Computed values

| Compound | Case | Method | Remark | Charge state stable for all Fermi levels in the Si band gap [e] |
|---|---|---|---|---|
| an O vacancy near the interface of SiO2 on Si(001) | 1.1 Å into the amorphous SiO2 from interface 1 | HSE | one site in one model; shallow levels aren't counted | 0.00 |